Zr2HgCdS6 (space group R32, rhombohedral) was studied in DFT (PBE) (remark: doubtful: the cell and its end members may not have kept one structure), where its alloy formation enthalpy from the R-3c parent compounds HgZrS3 and CdZrS3 equals 0.205 meV atom⁻¹.